First-principles data

With TASK on r2SCAN geometries, we obtain for titanium-doped 3C-SiC (F-43m) with [Ti_Si] = 7.6×10²⁰ cm⁻³ (1.56% of that sublattice) (periodic array of neutral dopants, at the undoped r2SCAN lattice, no spin-orbit coupling) (remark: not checked against measurements) a centroid of the Ti d resonance in the conduction band with respect to the VBM of 3.44 eV, an offset from the valence band maximum to the low-energy edge of the titanium d resonance in the conduction band of 2.88 eV, an upper edge of the titanium d resonance in the conduction band with respect to the valence-band maximum of 4.74 eV, a filling fraction of the Ti d band within the conduction band of 0.0 % and a Ti contribution to the Ti d-derived level in the conduction band of 55 %.